1. rock-salt ScS (Fm-3m): DFT-r2SCAN spread of the superconducting gap over the Fermi surface in r2SCAN, with any correction for spin-orbit coupling 54 %, London penetration depth without defects in r2SCAN, with any correction for spin-orbit coupling 40 nm, coherence length without defects in r2SCAN, with any correction for spin-orbit coupling 62 nm, product of λ and the phonons' mean square energy in r2SCAN, with any correction for spin-orbit coupling 327 meV², logarithmic mean energy of the phonons that couple in r2SCAN, with any correction for spin-orbit coupling 16.0 meV
2. B2 NiSi (Pm-3m): DFT-r2SCAN spread of the superconducting gap over the Fermi surface in r2SCAN, with any correction for spin-orbit coupling 106 %, London penetration depth without defects in r2SCAN, with any correction for spin-orbit coupling 41 nm, coherence length without defects in r2SCAN, with any correction for spin-orbit coupling 1022 nm, product of λ and the phonons' mean square energy in r2SCAN, with any correction for spin-orbit coupling 166 meV², logarithmic mean energy of the phonons that couple in r2SCAN, with any correction for spin-orbit coupling 13.5 meV
3. Y6Al2N (Fm-3m): DFT-r2SCAN spread of the superconducting gap over the Fermi surface in r2SCAN, with any correction for spin-orbit coupling 77 %, London penetration depth without defects in r2SCAN, with any correction for spin-orbit coupling 96 nm, coherence length without defects in r2SCAN, with any correction for spin-orbit coupling 49 nm, product of λ and the phonons' mean square energy in r2SCAN, with any correction for spin-orbit coupling 409 meV², logarithmic mean energy of the phonons that couple 17.1 meV
4. TiVC2 (R-3m): DFT-r2SCAN spread of the superconducting gap over the Fermi surface in r2SCAN, with any correction for spin-orbit coupling 63 %, London penetration depth without defects 51 nm, coherence length without defects in r2SCAN, with any correction for spin-orbit coupling 85 nm, product of λ and the phonons' mean square energy in r2SCAN, with any correction for spin-orbit coupling 1271 meV², logarithmic mean energy of the phonons that couple in r2SCAN, with any correction for spin-orbit coupling 36.7 meV
5. Pr12Ni6Ge (Im-3): DFT-r2SCAN spread of the superconducting gap over the Fermi surface in r2SCAN, with any correction for spin-orbit coupling 18 %, London penetration depth without defects in r2SCAN, with any correction for spin-orbit coupling 134 nm, coherence length without defects in r2SCAN, with any correction for spin-orbit coupling 18 nm, product of λ and the phonons' mean square energy in r2SCAN, with any correction for spin-orbit coupling 97 meV², logarithmic mean energy of the phonons that couple 7.3 meV
6. Nb₃GaC₂ (#194): DFT-r2SCAN spread of the superconducting gap over the Fermi surface in r2SCAN, with any correction for spin-orbit coupling 41 %, London penetration depth without defects in r2SCAN, with any correction for spin-orbit coupling 96 nm, coherence length without defects in r2SCAN, with any correction for spin-orbit coupling 99 nm, product of λ and the phonons' mean square energy in r2SCAN, with any correction for spin-orbit coupling 1185 meV², logarithmic mean energy of the phonons that couple 32.0 meV
7. YB₂C₂ (#127): DFT-r2SCAN spread of the superconducting gap over the Fermi surface in r2SCAN, with any correction for spin-orbit coupling 31 %, London penetration depth without defects in r2SCAN, with any correction for spin-orbit coupling 46 nm, coherence length without defects in r2SCAN, with any correction for spin-orbit coupling 262 nm, product of λ and the phonons' mean square energy in r2SCAN, with any correction for spin-orbit coupling 1471 meV², logarithmic mean energy of the phonons that couple in r2SCAN, with any correction for spin-orbit coupling 39.0 meV
8. HoPdZn (#189): DFT-r2SCAN spread of the superconducting gap over the Fermi surface in r2SCAN, with any correction for spin-orbit coupling 35 %, London penetration depth without defects in r2SCAN, with any correction for spin-orbit coupling 65 nm, coherence length without defects in r2SCAN, with any correction for spin-orbit coupling 151 nm, product of λ and the phonons' mean square energy in r2SCAN, with any correction for spin-orbit coupling 85 meV², logarithmic mean energy of the phonons that couple 8.9 meV